r2SCAN predicts that an In atom (with a share of the trapped electrons; neighbours O at 2.16, 2.17, 2.24, 2.26 and 2.57 Å; nearest metal In at 2.80 Å; 1.91 Å from the defect) at an O vacancy with one H 2.3 Å away (charge -1; as H on metal; the missing O was bonded to 3 In and 1 Ga; the metals nearest to the vacant site are In at 1.9 Å, In at 1.9 Å, Ga at 2.1 Å, In at 2.6 Å and Ga at 3.6 Å) in InGaZnO4 in the amorphous phase (remark: not checked against measurements; a learned potential made the glass; it may ionize in a larger cell; metals trap two of the electrons, and in HSE06 such forms are almost never as stable as charge +1; without the cell's charged background, about 0.2 eV higher per unit of positive charge; with the core hole its sign may differ) has an initial-state In 1s binding energy relative to the average for indium in the defect-free film of -0.02 eV and an initial-state contribution to the In 1s binding energy shift, referenced to the same atom with no defect present of 0.40 eV.
r2SCAN+rVV10 predicts that the band of the O-H stretch of hydrogen-bonded OH bonded to Ge (the lower in wavenumber of 2 such; one mode per cell) at the reacting site after the step Ge-O-H* + Hf(NMe2)4 → Ge-O-Hf(NMe2)3* + HNMe2 (earlier: GeCl4 binds at O-H and loses Cl as HCl, then H2O replaces the grafted group's Cl with OH, releasing HCl (three times)) on (101)-oriented alpha-cristobalite SiO2 with 4.9 Q3 Si-OH surface sites per nm² (1.6 nm² cell) (remark: such values missed their lab check in r2SCAN+rVV10; the product may have lower forms) has a harmonic normal-mode frequency of 3171 cm^-1 and a harmonic frequency with H replaced by D of 2313 cm^-1.
r2SCAN gives interstitial H near the interface of Si3N4 on Si(111) (2.4 Å into the Si from interface 1, bonded to 1 Si at charge +1, bonded to 1 Si at charge -1) (remark: one site in one model; one charge is only metastable; the same calculation in HSE06 missed its lab check) an E_t − E_v (+1/0), Si of 1.27 eV and an E_t − E_v (+1/-1), Si of 1.00 eV.
r2SCAN predicts that cleavage fracture on a (100) plane decorated with Se_Mo substitutional defects in cubic Mo in No. 229 (2.52 Se per nm² or 1 per 4 primitive cells of the plane, neutral cell, cut between atomic planes 1.58 Å apart) (remark: r2SCAN probably overstates the clean faces' magnetism) has a maximum local magnetic moment at a rigid opening of 2.2 Å of 0.69 μ_B and a largest magnetic moment on any atom after complete rigid separation of 0.70 μ_B.
transition-state theory on RPBE//r2SCAN+rVV10 predicts that the etch step *InF2 + HF(g) → *InF2-F + H (on 1 O), where F is shared with In and In (HF splitting its H-F bond; once the site has reacted with 2 HF) on bare (111)-oriented bixbyite In2O3 surface (1.78 nm² cell) (remark: not checked against measurements; a lower path may exist) has a log10 of the reaction rate per free site in s⁻¹ from the gas phase at 1 Torr and 600 °C of -3.3, a decadic logarithm of the barrier-crossing rate constant in s⁻¹ from the adsorbed state at 25 °C of -15.5, a decadic logarithm of the barrier-crossing rate constant in s⁻¹ from the adsorbed state at 250 °C of -3.5 and a decadic logarithm of the barrier-crossing rate constant in s⁻¹ from the adsorbed state at 600 °C of 2.9.
dielectric-dependent r2SCAN hybrid on r2SCAN geometries predicts that Se_Si at a Lomer edge dislocation in cubic Si in No. 227 (Burgers vector 1/2⟨110⟩, line along ⟨110⟩, glide plane (001), core structure: 5/7 ring, one defect per 15.4 Å of line) (remark: the same calculation in r2SCAN missed its lab check; may be much too strong, as the cell's other dislocations add to the shear; the crystal between the cell's cores is strongly sheared) has a defect–dislocation interaction energy at defect charge q = +1, with attraction counted as positive of 0.94 eV.
r2SCAN on HSE06 geometries predicts that a defect pair of Al on the Si site and B on the Si site in 4H-SiC in No. 186 (4H polytype, charge -1, spin 1/2, on the hexagonal site of Si and the quasi-cubic site of Si, about Cs symmetry, nucleus: Si with 4 C at 1.85 to 1.90 Å, 1.86 Å from the atom with the most spin, mean of 2 alike) has a Voronoi spin population of the atom of 0.004 electrons.
r2SCAN predicts that an O atom (bonded to 2 In and 2 Zn; 3.44 Å from the defect) at an O vacancy with one H 3.5 Å away (charge -1; as H on metal; the missing O was bonded to 1 In and 2 Ga; the metals nearest to the vacant site are In at 1.5 Å, Ga at 1.7 Å, In at 2.6 Å, Ga at 2.9 Å and Ga at 3.2 Å) in amorphous InGaZnO_x (In/Ga/Zn molar ratio 1/2/1) (remark: not checked against measurements; a learned potential made the glass; metals trap two of the electrons, and in HSE06 such forms are almost never as stable as charge +1; without the cell's charged background, about 0.2 eV higher per unit of positive charge; with the core hole its sign may differ) has an initial-state O 1s binding energy relative to the average for oxygen in the defect-free film of -0.76 eV and an initial-state contribution to the O 1s binding energy shift, referenced to the same atom with no defect present of -0.35 eV.